Computed values

HSE predicts that ordered Ga₂.₅Al₀.₅N₂As (Cm) has a computed energy separation between the highest filled and lowest empty states of 0.000 eV.
GFN1-xTB (tight binding) gives SnGe7Si4 (Pm) a computed energy separation between the highest filled and lowest empty states of 0.038 eV.